CaAlSiN3 (space group Cc) | DFT-r2SCAN | cell length a 9.845 angstrom | lattice constant b 5.646 angstrom | length of lattice vector c 5.037 angstrom | ∠(a, c) 90.13 degrees